Simulation summary

PBEsol predicts that monoclinic SiGe (space group C2/c, #15) has a ΔE vs. Pmma order of -3.110 meV per atom. PBE predicts that triclinic ZrNbN2 (space group P-1, #2) (remark: doubtful: it includes the strain energy of another functional's geometry) has a ΔE vs. Pmma order of -20.74 meV per atom. SevenNet-l3i5 (machine-learned potential) predicts that PbSnO2 (space group P21/m) (remark: doubtful: it includes the strain energy of another functional's geometry) has a ΔE vs. Pmma order of 1.067 meV per atom.